DFT results

With PBEsol-1/2, we obtain for cubic Na3SbSe4 a direct–fundamental bandgap difference ΔE_g (PBEsol-1/2) of 0.00 eV.